At the HSE06 hybrid DFT level, Ac2S4Sr in Cmcm, no. 63 shows a computed smallest valence-to-conduction band separation at the same k-point of 2.75 eV.
According to HSE06 hybrid DFT, BiF6K in P-31c, no. 163 has a computed smallest valence-to-conduction band separation at the same k-point of 5.56 eV.
At the HSE06 hybrid DFT level, AuOTl in I-4m2, no. 119 shows a computed smallest valence-to-conduction band separation at the same k-point of 1.52 eV.
According to HSE06 hybrid DFT, NaCu3S2 in P-42m has a computed smallest valence-to-conduction band separation at the same k-point of 2.70 eV, a theoretical density of 3.46 g/cm³ and an energy above the convex hull of competing phases of 49 meV per atom.
At the r2SCAN meta-GGA level, IrS6Sn2Tl in P63/mcm, no. 193 shows a computed smallest valence-to-conduction band separation at the same k-point of 1.59 eV.
At the HSE06 hybrid DFT level, AgLiTe4Y2 in P3m1, no. 156 shows a computed smallest valence-to-conduction band separation at the same k-point of 2.36 eV, a theoretical density of 5.49 g/cm³ and an energy above the convex hull of competing phases of 15 meV per atom.
According to HSE06 hybrid DFT, AgNbS2 in P63/mmc has a computed smallest valence-to-conduction band separation at the same k-point of 0.97 eV.
According to HSE06 hybrid DFT, Ba2LaO6Ta in P21, no. 4 has a computed smallest valence-to-conduction band separation at the same k-point of 5.65 eV, a theoretical density of 7.01 g/cm³ and an energy above the convex hull of competing phases of 73 meV per atom.